Calculated properties

r²SCAN predicts that Hf2VPd9 in P4/mmm has a calculated band gap including spin-orbit coupling of 0.00 eV.

r²SCAN+SOC predicts that MgAl2Te2Se2 in P1 has a valence-band spin splitting Δv of 36 meV and a spin splitting ΔCB of 3 meV.

r²SCAN+rVV10 predicts that Sr3Ni in Cmcm has a C44 of 5.2 GPa, a C55 of 11.2 GPa and a C66 of 11.2 GPa.

r²SCAN gives K2(ClF4)(HF2) in P-1 an average K Bader charge of 0.91 e, an average H Bader charge of 0.73 e, an average Cl Bader charge of 1.19 e and an average F Bader charge of -0.62 e.

r²SCAN+U shifted to the HSE06 gap predicts that Ba2NiPuO6 in Fm-3m has a long-wavelength limit of the optical refractive index n∞ of 2.23, an optical permittivity ε_opt of 4.98, a n at 589 nm of 2.33, an E_onset (direct absorption, α = 1/μm) of 2.75 eV, a calculated energy difference ΔE (absorption onset minus band gap) of 0.26 eV and an E_onset (direct absorption, α = 10/μm) of 3.93 eV.

r²SCAN predicts that CdC7H2O6·3H2O in P1 has an average Cd Bader charge of 1.45 e, an average H Bader charge of 0.51 e, an average C Bader charge of 0.80 e and an average O Bader charge of -1.24 e.

r²SCAN shifted to the HSE06 gap gives Li2TlLaO4 in I-42m a long-wavelength limit of the optical refractive index n∞ of 2.08, an optical permittivity ε_opt of 4.31, a n at 589 nm of 2.16, a birefringence Δn at long wavelengths of 0.006, a refractive-index anisotropy at 589 nm of 0.009 and an Abbe coefficient of 17.

r²SCAN predicts that TiNiRhIn in I-4m2 has an average Ti Bader charge of 1.42 e, an average Ni Bader charge of -0.51 e, an average Rh Bader charge of -1.15 e and an average In Bader charge of 0.24 e.